Calculated properties

## orthorhombic BaY2Te4 in Pnma, potassium replacing barium, in the growth that favours it most
r2SCAN+rVV10 with HSE06 band edges results
formation energy in the 0 charge state with the Fermi level at the valence band maximum: 0.63 eV
formation energy in the -1 charge state with the Fermi level at the valence band maximum: 0.66 eV

## SrZrxSn1−xO3 (x = 0.375) in Pnma, random alloy
DFT (r2SCAN) results
volume per atom: 13.5 Å³ per atom